## diamond cubic Si (space group No. 227), Mg_Si, in its lowest form at each charge
HSE results
one third of the trace of the isotropic elastic dipole tensor, Tr(P)/3, in the -2 charge state with the Fermi energy at the valence-band edge (positive if the defect expands the lattice): 6.6 eV

## CsCl-type NiAl, Be_Ni
GGA-PBEsol results
remark: not checked against measurements
isotropic elastic dipole (positive for lattice expansion): -0.1 eV